DFT results

MnGaGe [P4/nmm] (-1.6% uniaxial strain along [100]) was studied in HSE06, where its net magnetic moment μ equals 1.25 μ_B/atom. As measured, unstrained MnGaGe (Cu2Sb type, P4/nmm) has a saturation moment per atom of 0.553 μB.